DFT results

Calculations on MoO2Cl2* on CO-precovered Mo(110), 7.1 CO nm⁻² (surface cell area 1.12 nm²) with rev-vdW-DF2 (remark: it may split as it lands) yield a shortest bond from adsorbate Mo to surface Mo of 2.31 Å, a shortest bond from adsorbate Cl to surface Mo of 2.53 Å, a shortest bond from adsorbate O to surface Mo of 2.06 Å, a longest Mo-Cl bond length within the adsorbate of 2.60 Å and a longest Mo-O bond length within the adsorbate of 2.12 Å. With DFT (r2SCAN), we obtain for Co in the symmetric tilt Σ3(112)/[1-10] GB of fcc Ir (most stable site, solute coverage of 1 atom per 0.72 nm²) a shortest Co-Ir distance from the solute of 2.67 Å, a Bader charge of the Co solute of 0.60 e, a Hirshfeld magnetic moment of the Co solute of 1.95 μB and a Voronoi volume of the Co solute of 13.9 Å³. With HSE06 + one-dimensional multiphonon theory, we obtain for bismuth on the zinc site (Bi_Zn) in B4 ZnO (net magnetization 1 μB (q = +2), 0 μB (q = +1)) (remark: other routes probably dominate; depends on where the coupling is taken; such values missed their lab check badly, and real capture can be far faster) a direct multiphonon capture cross-section at 300 K (hole capture at charge +1) of 2.4e-20 cm², a direct multiphonon capture cross-section at 150 K (hole capture at charge +1) of 3.1e-21 cm², a direct multiphonon capture cross-section at 450 K (hole capture at charge +1) of 6e-20 cm², a direct multiphonon capture coefficient at 300 K (hole capture at charge +1) of 2.2e-13 cm³/s and an activation energy of the capture cross-section near 300 K (hole capture at charge +1) of 0.07 eV. With r²SCAN+rVV10, we obtain for the reaction Al-N-H* + TaCl5 → Al-N-TaCl4* + HCl (next cycle's ligand exchange; following N-H* + AlMe3 → N-AlMe2* + CH4 and then N-AlMe2* + NH3 → N-AlMe(NH2)* + CH4 and then N-AlMe(NH2)* + NH3 → N-Al(NH2)2* + CH4; the grafted Al is bonded to one N and two NH2 of the surface) on β-Si3N4(0001) with 6.0 NH2 and 6.0 NH per nm² (1.50 nm² cell) (remark: other bonds change too) a zero-point correction to the activation barrier (from the adsorbed state) of -0.22 eV. Calculations on the aluminum–tantalum complex (Al_Hf–Ta_Hf) in m-HfO2 (charge -1, spin 1/2, about C1 symmetry, nucleus: Hf with 7 O at 2.04 to 2.27 Å, 3.45 Å from the atom with the most spin) with DD-PBE0 on HSE06 geometries yield a net spin on the atom (in its Voronoi cell) of 0.007 electrons. Calculations on a surface Pt atom (bonded to 9 Pt, and to Si of the adsorbate; 0.1 Å above the adsorbate-free surface's top heavy atom; one of 2 alike) beside reacted SiH2I2 (split into SiH (on Pt), H (on Pt) and 2 × I (on Pt)) on adsorbate-free Pt(111) (adsorbate coverage of 0.94 per nm²) with r²SCAN+rVV10 (remark: other products may be lower) yield a shortest bond length Pt-Pt of 2.74 Å, a longest bond length Pt-Pt of 2.91 Å and a bond length Pt-Si (to the adsorbate) of 2.27 Å. With rev-vdW-DF2, we obtain for an ordered monolayer of the phosphonic acid C10H6F17O3P (R-PO(OH)2 → RPO3* + H2, R = 1H,1H,2H,2H-perfluorodecyl) on adsorbate-free NiAl(110) (remark: this kind of calculation missed its lab check) a packing density with the lowest energy per molecule (out of 2.47, 2.89 and 3.46) of 2.89 molecules/nm². Calculations on the gas-phase reaction Pt(NH2)2F4 + NH3 → Pt(NH2)3F3 + HF with ωB97X-D3(BJ) (remark: spin-contaminated) yield a Pt-N distance (new bond in the first product) of 1.87 Å, a Pt-N Mayer bond order (new bond in the first product) of 1.11 and a Hirshfeld charge on the Pt in the first product of 0.78 e.